Calculated properties

Task: estimate the HSE06 hybrid DFT result for the (100) surface of Ta4In (space group C2/m) (13.5 Å film) (remark: doubtful: it includes the strain energy of another functional's geometry).
Answer: surface energy γ 3.56 J/m2

Task: estimate the r2SCAN+rVV10 result for a (100)-oriented tetragonal Ge2MgPdSr surface (space group I-4m2) (d_slab = 4.3 Å).
Answer: surface energy γ 1.06 J/m2

Q: What does r2SCAN+SOC give for the (10-10) surface of Ca3PtGa3Sn2 (space group P-62m) (6.2 Å film) (remark: doubtful: it includes the strain energy of another functional's geometry)?
A: The surface energy γ is 0.83 J/m2.

Task: estimate the DFT (PBEsol) result for a (010)-oriented orthorhombic Ga2Rh2Sr surface (space group Fddd) (d_slab = 10.5 Å).
Answer: surface energy γ 1.47 J/m2

Task: estimate the HSE06 hybrid DFT result for the (100) surface of BaCuBi (space group I41md) (9.4 Å film) (remark: doubtful: it includes the strain energy of another functional's geometry).
Answer: surface energy γ 0.71 J/m2

Task: estimate the DFT (PBEsol) result for a (100)-oriented tetragonal PtTi5Zn2 surface (space group I4/mmm) (d_slab = 5.7 Å).
Answer: surface energy γ 2.02 J/m2

Q: What does MEAM (force field) give for a (001)-oriented tetragonal Cu4Pt surface (space group I4/m) (d_slab = 7.4 Å)?
A: The surface energy γ is 1.60 J/m2.

Task: estimate the HSE06 hybrid DFT result for the (11-20) surface of KBiSSe (space group R3m) (4.2 Å film).
Answer: surface energy γ 0.18 J/m2

Q: What does DFT (PBEsol) give for a (110)-oriented cubic HgKTeTl surface (space group F-43m) (d_slab = 5.7 Å) (remark: doubtful: the cells may differ in a second way, such as a distortion that only some of them made, so their differences needn't come from the stated change)?
A: The surface energy γ is 0.16 J/m2.

Task: estimate the r2SCAN meta-GGA result for a (110)-oriented cubic Fe2GeMn surface (space group F-43m) (d_slab = 4.0 Å).
Answer: surface energy γ 1.55 J/m2

Task: estimate the DFT (PBEsol) result for a (10-10)-oriented hexagonal Ag3Sn surface (space group P6_3/mmc) (d_slab = 10.3 Å).
Answer: surface energy γ 0.80 J/m2

Task: estimate the optB88-vdW result for a (100)-oriented tetragonal N5Ti4 surface (space group I4/m) (d_slab = 13.2 Å) (remark: doubtful: it includes the strain energy of another functional's geometry).
Answer: surface energy γ 1.71 J/m2